Mg2PbO4 (space group Fd-3m) / hybrid DFT (HSE06) / volume per atom 12 A^3/atom
Sc3NiCu2 (space group Cmmm) / hybrid DFT (HSE06) / formation energy -0.4 eV atom⁻¹
K2ThSnSe3S (space group Pm) / DFT (r2SCAN) / formation energy -1.5 eV atom⁻¹
Hf5Pd3 (space group P4/mmm) / hybrid DFT (HSE06) / theoretical band-gap energy 0.0 eV